DFT-HSE06 gives Ca on Ga's site next to Mg on Ga's site in wurtzite GaN (P63mc) (charge -1, spin 1/2, about Cs symmetry, nucleus: Ca with 4 N at 2.21 to 2.26 Å, part of the defect, 2.23 Å from the atom with the most spin) (remark: the isotropic part lacks core polarization) a ⁴³Ca Fermi contact coupling of -22.6 MHz and an anisotropic ⁴³Ca hyperfine constant b (A∥ = a + 2b) of -7.38 MHz.
r²SCAN on HSE06 geometries gives the germanium–calcium complex (Ge<sub>Ga</sub>–Ca<sub>Ga</sub>) in monoclinic Ga<sub>2</sub>O<sub>3</sub> (charge +1, spin 1/2, on the Ga site with 4 O at a mean 1.84 Å and the Ga site with 6 O at a mean 2.00 Å, about C1 symmetry, nucleus: Ca with 6 O at 2.18 to 2.31 Å, part of the defect, 2.31 Å from the atom with the most spin) (remark: the isotropic part lacks core polarization) a ⁴³Ca Fermi contact coupling of 2.53 MHz and an anisotropic ⁴³Ca hyperfine constant b (A∥ = a + 2b) of -0.25 MHz.